Task: estimate the HSE12 result for a gallium phosphide(001) slab in P42/mnm, no. 136 (5.8 Å film).
Answer: electron affinity χ 4.37 eV
Experiment gives GaP (cubic, F-43m) an electron affinity of 4 eV.

Q: What does PET-MAD-S 1.6 (machine-learned potential) give for Mg1 Te2 Zn1 in Pmn21, no. 31?
A: The shear modulus (VRH average) is 17.25 GPa, the modulus of elasticity (Hill average) is 45.28 GPa, the Poisson's ratio (Voigt–Reuss–Hill average) is 0.312, the longitudinal sound speed in the polycrystalline material is 3.701 km/s, the aggregate shear-wave velocity VS is 1.933 km/s and the Debye temperature (elastic) is 204.9 K.

Q: What does r2SCAN+D3(BJ)-ATM give for the neutral point defect H_i in Cu6 Ga1 Zn1 in P-6m2, no. 187 (24-atom cell)?
A: The electronic density of states near the Fermi level (within about 0.4 eV) is 0.271 states/eV per atom.

Task: estimate the rMS-RPBEl result for the point defect Nb_Fe in B2 iron monoaluminide (1 in 16) (remark: doubtful: it includes the strain energy of another functional's geometry).
Answer: substitutional energy 0.05 eV